Simulation summary

Formula & Case & Method & Remark & Result \\
\hline
Si(001)/ScSi(010) heterointerface with Ge atoms occupying Si sites & sheet concentration of 1.69×10¹⁴ atoms/cm² & r2SCAN & an idealized interface; this method failed its lab check & site energy when replacing silicon in the interior of ScSi, with the main interface site taken as zero 0.08 eV \\
TiPt8/β-Ga2O3(100) Schottky contact & - & r2SCAN & - & interfacial energy 1.26 J/m^2 \\
In_Si at the abrupt SiO2/Si(111) interface & sheet concentration of 1.95×10¹⁴ atoms/cm² & HSE06 & includes band bending; an idealized interface; this method failed its lab check & dopant-induced potential step at the SiO2/Si interface (positive when SiO2 bands rise relative to Si) 0.13 eV \\
NaScO2(0001)/K2S(111) & - & r2SCAN+rVV10 & - & work of separation 0.99 J/m^2; closest atomic contact across the interface 2.55 Å; dipole-induced potential shift at the interface -1.99 eV \\
RuSb on 4H-SiC(000-1) & - & r2SCAN with HSE06 band edges & this method failed its lab check & Schottky barrier to the conduction band 1.55 eV; Schottky barrier to the valence band 1.59 eV \\
a-Ti0.7Nb0.3O2.15/GaN & - & r2SCAN & a learned potential made the glass & gate insulator density ρ_ins 3.270 g/cm3; gate dielectric optical permittivity ε_opt 4.097 \\
I4/mmm ZrAl3(001) on Pa-3 ZnSe2(100) & - & r2SCAN+rVV10 with HSE06 band edges & this method failed a lab check: a barrier's change between two metals on one substrate & Schottky barrier to the conduction band 1.16 eV; Schottky barrier to the valence band 0.49 eV \\
Pb(110)/GaTe(20-1) & - & r2SCAN+rVV10 & this method failed a lab check: work of separation & work of separation 0.28 J/m^2 \\
Y2SiO5(−111)/Pd(111) interface & - & r2SCAN+rVV10 with HSE06 band edges & - & Schottky barrier to the conduction band 3.71 eV \\
I4/mmm Pt2Si(100) on C2/c Lu2SiO5(11-1) & - & r2SCAN+rVV10 with HSE06 band edges & this method failed a lab check: a barrier's change between two metals on one substrate & Schottky barrier to the conduction band 3.12 eV; Schottky barrier to the valence band 3.39 eV \\
amorphous Al0.6Si0.4O1.7 on monolayer WS2 & - & r2SCAN with hybrid band edges & a learned potential made the glass; this method failed its lab check & CBO (Al0.6Si0.4O1.7 minus WS2) 2.012 eV; VBO (barrier for holes from WS2 into Al0.6Si0.4O1.7) 4.038 eV \\
cubic LaAlO3(110) deposited on SiC2N4(110) & - & r2SCAN+rVV10 with HSE06 band edges & - & hole barrier from LaAlO3 into SiC2N4 -0.11 eV; electron barrier from SiC2N4 into LaAlO3 -0.81 eV \\